Simulation summary

Formula & Case & Method & Remark & E$_{ads}$ of the reactant (negative if bound) [eV] & Overall reaction energy (isolated reactants to isolated products) [eV] & Final-state energy relative to the separated reactants (products still adsorbed) [eV] & Desorption energy of the gas-phase product [eV] \\
\hline
Si(111), with one H on each top Si atom & etch step (*Si)SiHF2 + HCl(g) → *SiH + SiHClF2(g) (HCl breaking the last Si-Si back bond), 1.15 nm² cell & rev-vdW-DF2//r2SCAN+rVV10 & not checked against measurements & -0.20 & -0.74 & -0.93 & 0.19 \\